## Cl_ad on the Si-terminated CoSi$_{2}$(111) slab already carrying 5.4 Co adatoms per nm², surface cell area 1.12 nm²
rev-vdW-DF2 results
shortest adsorbate-to-substrate Cl–Co bond distance: 2.36 Å